* a-InGaZnO$_{4}$ (cooling rate 270 K/ps), O atom (bonded to 1 In, 1 Ga and 1 Zn; 2.80 Å from the defect) at an O vacancy holding two H (charge +2; as one H on metal and a hydroxyl; the missing O was bonded to 2 Ga and 1 Zn; nearest metals Ga at 1.8 Å, Zn at 1.9 Å, Ga at 2.4 Å, In at 2.8 Å and Zn at 3.6 Å): r2SCAN meta-GGA (remark: not checked against measurements; a learned potential made the glass; includes a lasting rearrangement of the glass; without the cell's charged background, about 0.2 eV higher per unit of positive charge; with the core hole its sign may differ) O 1s XPS binding energy shift (initial-state approximation) referenced to the mean of all O sites in the defect-free film 0.26 eV, initial-state chemical shift of the O 1s XPS binding energy from the same atom's defect-free value -0.10 eV